First-principles data

compound	symmetry	method	magnetization M [μ_B/atom]
Ga2SnTe	No. 122	HSE06+D3	0.00
Mg4Te3Se	No. 115	HSE06	0.00
Zn3BeS4	No. 121	r2SCAN+rVV10	0.00
CsNbOBr4	C2	HSE06	0.00
delafossite LuAgO2	No. 166	HSE06	0.00
Li2SrBr4	C2/m	r2SCAN+rVV10	0.00
Cd4Te3S	No. 160	r²SCAN	0.00
ScAlO3	No. 161	r²SCAN	0.00
Bi4Ta2O11	P-1	r2SCANh	0.00
ZrSe3	No. 11	r2SCAN+rVV10	0.00
SrBiVO5	No. 2	r²SCAN	0.00
AlAsO4	P3121	r²SCAN	0.00